At the r²SCAN+rVV10 level, wurtzite Al0.083Ga0.917N, 180° domain wall, (21-30) wall plane (an IDB* with a kink every 2½ cells, whose step moves those kinks, one random arrangement of 216 sites) shows a lattice constant a (of a single domain) of 3.170 Å and a lattice constant c (of a single domain) of 5.160 Å.